DFT results

amorphous InGaZnO4 with a low mass density of 4.75 g cm⁻³, Ga atom (bonded to 4 O at 1.80 to 1.89 Å), sample 1, generated by quenching, no defect introduced
functional: HSE06 on r2SCAN geometries
remark: such values missed their lab check; a learned potential made the glass
⁷¹Ga quadrupolar coupling constant C_Q: 16.4 MHz